Calculations on MnCuGe (P4/nmm) with DFT-r2SCAN yield a magnetic moment of 0.00 μB/atom.

With DFT-HSE06, we obtain for ordered Sr₀.₅Ca₀.₅Se (I4₁/amd) a calculated energy band gap of 3.05 eV.

With DFT-r2SCAN, we obtain for KOH·2H₂O (Pmm2) a magnetic moment of 0.00 μB/atom.

Calculations on K2Mn3S4 (P2/c) with r2SCAN+rVV10 yield a calculated smallest direct gap of 2.17 eV.